trigonal Pt2Ni2Cu2Al9 (P-3m1, No. 164) by r²SCAN → lattice parameter a 4.139 Å, unit-cell parameter c 14.97 Å
monoclinic In3Ga4AlP8 (Pm, No. 6) by r²SCAN → lattice parameter a 7.967 Å, b-axis length 3.971 Å, unit-cell parameter c 11.25 Å
cubic Sr3Pt4Zn4 (I-43m, No. 217) by r²SCAN → lattice parameter a 7.797 Å
RbBaBr3 (Pmmn) by HSE → lattice parameter a 4.982 Å, b-axis length 7.956 Å, unit-cell parameter c 10.42 Å
orthorhombic CrAsO4 (Pnma, No. 62), Pb atom occupying a Cr lattice site, 1-in-8 replacement by r²SCAN → lattice parameter a 9.064 Å, b-axis length 6.414 Å, unit-cell parameter c 4.825 Å, mean distance between the dopant and its 6 nearest neighbours 2.295 Å, relative change in volume per atom 4.292 %
Al3PAs2 (Imm2), Ti substituting for Al (next to 2 As and 2 P), 1 in 15 by r²SCAN → lattice parameter a 3.990 Å, b-axis length 11.94 Å, unit-cell parameter c 5.594 Å, mean distance between the dopant and its 4 nearest neighbours 2.493 Å, relative change in volume per atom 0.829 %
rock-salt ZrN (Fm-3m), V substituting for Zr, 6.25% V by r²SCAN → lattice parameter a 4.566 Å, mean distance between the dopant and its 6 nearest neighbours 2.265 Å, relative change in volume per atom -1.452 %
orthorhombic Ta3O7F (Cmmm, No. 65), S atom occupying an O lattice site (site 3 of 3), doped with 14.3% sulfur by HSE → lattice parameter a 6.665 Å, b-axis length 11.54 Å, unit-cell parameter c 3.787 Å, mean distance between the dopant and its 3 nearest neighbours 2.465 Å, relative change in volume per atom 9.708 %
Nb2CSTe (P3m1) by r2SCAN+D3(BJ) → lattice parameter a 3.333 Å, unit-cell parameter c 9.090 Å
γ-Nb4N3, Se atom occupying a N lattice site (site 1 of 2), 1-in-15 replacement by r²SCAN → lattice parameter a 4.464 Å, unit-cell parameter c 8.657 Å, mean distance between the dopant and its 6 nearest neighbours 2.503 Å, relative change in volume per atom 3.617 %
orthorhombic Ti3Ni (Imm2, No. 44) by r²SCAN → lattice parameter a 2.873 Å, b-axis length 8.860 Å, unit-cell parameter c 4.833 Å
hexagonal HfTe (P-6m2, No. 187) by r²SCAN → lattice parameter a 3.751 Å, unit-cell parameter c 3.848 Å, density 10.84 g cm⁻³, mean nearest-neighbour distance 2.897 Å, smallest interatomic separation 2.897 Å
beta1-Cu3Al (Fm-3m), Au substituting for Cu (next to 8 Cu), 1 in 24 by r²SCAN → lattice parameter a 5.816 Å, mean distance between the dopant and its 8 nearest neighbours 2.603 Å, relative change in volume per atom 1.758 %
rhombohedral MgLa2SnO6 (R-3, No. 148) by r²SCAN → lattice parameter a 5.707 Å, unit-cell parameter c 13.70 Å
tetragonal LaSc2Ni (P4/mmm, No. 123) by r²SCAN → lattice parameter a 3.262 Å, unit-cell parameter c 8.591 Å, density 5.223 g cm⁻³, mean nearest-neighbour distance 2.869 Å, smallest interatomic separation 2.738 Å
trigonal In2Te (P-3m1, No. 164) by r²SCAN → lattice parameter a 4.447 Å, unit-cell parameter c 5.482 Å